Computed values

diamond cubic Si [Fd-3m], Cr on Si's site, charge -1, spin 3/2, about C3v symmetry
functional: r2SCAN on HSE06 geometries
spin population summed over all Cr atoms: 3.28 electrons
spin population summed over all Si atoms: -0.28 electrons

an isolated pair of neutral As and Ta atoms, lowest electronic state found, head-on collision, by centre-of-mass energy
functional: scalar-relativistic r2SCAN
remark: not checked against measurements
distance of closest approach at 300 eV: 0.896 angstrom
distance of closest approach at 1000 eV: 0.667 angstrom
distance of closest approach at 3000 eV: 0.4919 angstrom

amorphous Ga-Zn oxide (Ga:Zn = 1:1), Ga atom (neighbours O at 1.83, 1.86 and 1.97 Å; nearest metal Zn at 2.68 Å; 1.58 Å from the defect) with the most spin in its sphere at an O vacancy (charge +1; the missing O was bonded to 1 Ga and 2 Zn; nearest metals Ga at 1.6 Å, Zn at 1.8 Å, Zn at 2.3 Å, Ga at 3.1 Å and Ga at 3.5 Å)
functional: LAK on r2SCAN geometries
remark: a learned potential made the glass; this form is never the stable one in HSE06
l = 0 component of the spin population in the atom's PAW augmentation sphere: 0.110 electrons
on-site p spin magnetisation within the PAW radius: 0.118 electrons
d component of the site-projected spin magnetisation (PAW sphere): 0.004 electrons

monoclinic ZrO2, point defect Zn_{Zr}, Δμi = 0 for all elements, relative to the elemental phases
functional: rev-vdW-DF2 with HSE06 band edges
remark: not checked against measurements
defect formation energy at mid-gap: 7.41 eV
most stable charge state with the Fermi level at midgap: -2 e

Ir(111)-mediated dissociation Si(CH3)(OC(CH3)(CHC(CH3)(O)))_ad → SiOC(CH3)(CHC(CH3)(O))_ad + CH3_ad
functional: harmonic transition-state theory on RPBE//rev-vdW-DF2
log₁₀ of the forward rate constant kf (s⁻¹) at 200 °C: -0.2
log₁₀ of the forward rate constant kf (s⁻¹) at 300 °C: 2.0
log₁₀ of the forward rate constant kf (s⁻¹) at 400 °C: 3.6
log10 of the reverse rate coefficient in s⁻¹ per surface site at 300 °C, for unit coverages of the reacting species: 9.2

SiO2 (amorphous, OH coverage 4.1 nm⁻²), reaction O-H* + InMe3 → O-InMe2* + CH4 (first ligand exchange), 1.45 nm² surface cell
functional: transition-state theory on HSE06-D3(BJ)//r2SCAN+rVV10
remark: r2SCAN+rVV10 missed its lab check on barriers; one patch of a glass that a learned potential made
log10(k/s⁻¹) from the adsorbed state at 100 °C: 11.2
log10(k/s⁻¹) from the adsorbed state at 200 °C: 11.5
log10(k/s⁻¹) from the adsorbed state at 300 °C: 11.7
log10(k/s⁻¹) from the adsorbed state at 400 °C: 11.8

anatase TiO2, (100) film at +3% biaxial strain, space group Imma, the ideal anatase cell's axes
functional: LDA
remark: not checked against measurements
lattice parameter along the a axis: 3.652 angstrom
cell parameter along the b axis: 3.855 angstrom
unit cell parameter c: 9.745 angstrom
V per formula unit: 34.29 Å3

Pt-Al compound PtAl2 [Fm-3m], 0.2 at.% Pt-rich
functional: r2SCAN + dilute-defect thermodynamics
remark: this method missed its lab check on diffusion in compounds; a lower path may exist
effective diffusion activation energy at 300 °C, Pt-site vacancy mechanism, E_f + Em: 5.15 eV
Ea = E_f + Em for diffusion mediated by Al antisite-vacancy pairs at 300 °C, effective value: 6.75 eV
Ea = E_f + Em for diffusion mediated by Pt antisite-vacancy pairs at 300 °C, effective value: 4.60 eV

F⁻ formation from gaseous ClO2F by electron-induced ion-pair dissociation, leaving ClO2⁺
functional: B2GP-PLYP-D3(BJ)//ωB97X-D3(BJ)
remark: not checked against measurements
Eth (thermochemical, 0 K): 9.07 eV

thermal ALD of PtSi on Si-terminated PtSi(011) (axes b < a < c) from Pt(CH3)2(CO)2, then SiH4, then H2, doses: 10 Pa for 2 s then 100 Pa for 10 s then 100 Pa for 10 s, with 5 s purges
functional: a mean-field microkinetic model on RPBE//rev-vdW-DF2 (worse than guessing on published processes)
remark: this model missed its lab check; growth from the precursor alone may be false; the model has no sink for the precursor's carbon, so any that stays limits growth; saturation is unsure, as dense layers rebuild the surface; unlimited, CVD-like growth from an endless supply of gas, with solid C favoured
net areal density of Pt atoms added per cycle at 400 °C: 0.82 atoms/nm²
net areal density of Si atoms added per cycle at 400 °C: 0.82 atoms/nm²

a single Mo adatom on Co(0001) with Ag in a quarter of its top layer
functional: transition-state theory on r2SCAN+rVV10 with RPBE's prefactor
remark: not checked against measurements; functionals disagree on its spin; the added element's arrangement is assumed
hopping rate per path in the easiest direction at 25 °C: 2.9 s⁻¹
hopping rate per path in the easiest direction at 100 °C: 870 s⁻¹
hopping rate per path in the easiest direction at 250 °C: 590000 s⁻¹
hopping rate per path in the easiest direction at 400 °C: 2.2e+07 s⁻¹

clean W(110) surface, S atom (in CH3S; bonded to C, and to 3 W of the surface) of reacted MeSH (split into CH3S (on W) and H (on W)), at a coverage of 0.88/nm²
functional: r2SCAN on r2SCAN+rVV10 geometries
remark: other products may be lower
net Bader charge of the sulfur atom in the ground state: -0.69 e
q_Bader(S) with the core hole (hole charge included): -0.59 e
extra electrons in the adsorbate's Bader volumes with the core hole relative to the ground state (overestimate of charge transfer): 0.78

zinc blende Al0.83Sc0.17N with In on 4.17% of the cation sites, stress-free, one quasi-random Al38Sc8In2N48 cell
functional: HSE06 on r2SCAN+rVV10 geometries
remark: this method missed its lab check
calculated band gap (counting any defect levels): 4.26 eV

monoclinic (P21/c) Hf0.5Zr0.5O2 with Ga on 6.25% of the cation sites and compensating vacancies on 1.56% of the O sites, clamped to the polar phase's (111) plane at +2% biaxial strain, in its own lowest orientation, one quasi-random Hf15Zr15Ga2O63 cell
functional: LDA
remark: not checked against measurements
mean static relative permittivity at constant strain: 20.3
out-of-plane static dielectric constant (constant strain, long axis ~55° and twofold axis ~55° from the film normal, normal inside the obtuse angle): 20.7
⟨ε∞⟩: 5.25
minimum principal static dielectric constant (clamped, constant strain): 18.8
second-largest principal static permittivity at constant strain: 20.5
highest principal component of the static clamped-strain permittivity: 21.8

MFM capacitor at 0 V (ferroelectric: tetragonal P4mm PbTiO3 (001), both electrodes: Pt (001)), 17 cation planes thick, ending in TiO2, at -2% biaxial strain, fcc Pt strained to fit the film, abrupt single-domain model, planes counted from the interface that the polarization points away from
functional: r2SCAN+rVV10
remark: not checked against measurements
average Bader charge of the cations in cation plane 13: 2.27 e
average Bader charge of the cations in cation plane 14: 1.42 e
average Bader charge of the cations in cation plane 15: 2.27 e
average Bader charge of the cations in cation plane 16: 1.44 e
average Bader charge of the cations in cation plane 17: 2.12 e

gas-phase reaction CH2CHCHO → CH2CH + HCO
functional: rev-vdW-DF2//PBE0-D3(BJ)
remark: not checked against measurements
ΔH_298K of reaction: 396.5 kJ mol⁻¹